First-principles data

Cs6H5I [C2/m]
functional: r2SCAN+rVV10
electron effective mass me* at 8° to [10−1]: 1.1 mₑ
electron effective mass me* at 7° to [101]: 1.5 mₑ
b-axis electron effective mass: 1.6 mₑ

Al4Zn2Sc3 [C2/m]
functional: r2SCAN meta-GGA
bulk modulus: 88 GPa